Simulation summary

DFT (PBEsol) run on hexagonal La2O2S (P-3m1), -1.2% biaxial strain in the (11-20) plane finished: lattice strain Δd/d0 of the (11-20) planes = 1.087 %